Q: What does BEEF-vdW give for the (010) surface of Rb2ZnAsH (P21/m) (8.4 Å film)?
A: The electron affinity χ is 1.95 eV.